Computed values

r2SCAN predicts that B20-type MnGe has a volumetric mass density of 7.40 g/cm3, an E_hull (compound itself excluded from the hull) of 88 meV per atom, an atomisation energy per atom of 3.62 eV per atom and a density of states at the Fermi level of 0.41 per eV per atom.
r2SCAN predicts that Co2B (No. 140) has a volumetric mass density of 8.28 g/cm3, an E_hull (compound itself excluded from the hull) of 9 meV per atom, an atomisation energy per atom of 5.40 eV per atom and a density of states at the Fermi level of 0.41 per eV per atom. In experiments on it, the density is 8.05 g/cm³ (tetragonal).
r2SCAN gives cubic perovskite SrCrO3 (Pm-3m) a volumetric mass density of 5.63 g/cm3, an atomisation energy per atom of 5.44 eV per atom and a density of states at the Fermi level of 0.45 per eV per atom.
r2SCAN predicts that CaZnOSe (No. 186) has a volumetric mass density of 4.45 g/cm3, an E_hull (compound itself excluded from the hull) of 27 meV per atom and an atomisation energy per atom of 4.24 eV per atom.
r2SCAN gives Cu2Ni7O9 (I4/mmm) a volumetric mass density of 6.88 g/cm3, an E_hull (compound itself excluded from the hull) of 46 meV per atom and an atomisation energy per atom of 4.69 eV per atom.
r2SCAN gives cubic double perovskite Ba2ZnWO6 a volumetric mass density of 7.67 g/cm3, an E_hull (compound itself excluded from the hull) of -17 meV per atom and an atomisation energy per atom of 5.76 eV per atom.
r2SCAN gives ZrNi4Be (No. 191) a volumetric mass density of 7.80 g/cm3, an E_hull (compound itself excluded from the hull) of 84 meV per atom, an atomisation energy per atom of 5.05 eV per atom and a density of states at the Fermi level of 0.52 per eV per atom.
r2SCAN predicts that LaMnSiF (No. 166) has a volumetric mass density of 5.00 g/cm3, an E_hull (compound itself excluded from the hull) of 171 meV per atom, an atomisation energy per atom of 4.92 eV per atom and a density of states at the Fermi level of 0.28 per eV per atom.
r2SCAN gives Sr2TcO4 (No. 139) a volumetric mass density of 5.73 g/cm3, an E_hull (compound itself excluded from the hull) of -19 meV per atom and an atomisation energy per atom of 5.65 eV per atom.
r2SCAN predicts that MnCo (Pm-3m) has a volumetric mass density of 8.25 g/cm3, an atomisation energy per atom of 4.10 eV per atom and a density of states at the Fermi level of 0.74 per eV per atom.
r2SCAN predicts that Hf2BP (P63/mmc) has a volumetric mass density of 10.27 g/cm3, an E_hull (compound itself excluded from the hull) of 122 meV per atom, an atomisation energy per atom of 6.64 eV per atom and a density of states at the Fermi level of 0.25 per eV per atom.
r2SCAN predicts that Pt2MnAl (No. 139) has a volumetric mass density of 13.51 g/cm3, an E_hull (compound itself excluded from the hull) of 27 meV per atom, an atomisation energy per atom of 5.45 eV per atom and a density of states at the Fermi level of 0.26 per eV per atom.